According to DFT-r2SCAN, NaAg2 (Fd-3m) has an absorption of a small sphere in water (400 to 700 nm) of 43 μm²/μm³ and an absorption of a small sphere in water (700 to 1350 nm) of 2.5 μm²/μm³.
At the DFT-r2SCAN level, La12ZnSi5 (Immm) shows an absorption of a small sphere in water (400 to 700 nm) of 18 μm²/μm³ and an absorption of a small sphere in water (700 to 1350 nm) of 4.9 μm²/μm³.
At the DFT-r2SCAN level, Y5NiCu4 (P4/mmm) shows an absorption of a small sphere in water (400 to 700 nm) of 29 μm²/μm³ and an absorption of a small sphere in water (700 to 1350 nm) of 7.0 μm²/μm³.
At the DFT-r2SCAN level, Ni3Cu2Si2 (R-3m) shows an absorption of a small sphere in water (400 to 700 nm) of 22 μm²/μm³ and an absorption of a small sphere in water (700 to 1350 nm) of 5.7 μm²/μm³.